Computed values

Y6Mg3Zn [P21/m] was studied in r2SCAN, where its magnetisation equals 0.054 T and its spin polarisation at Fermi level equals 5 %.

Within r²SCAN+U, orthorhombic Na2FeTcF8 [Cmmm] is found to have a magnetisation of 0.071 T.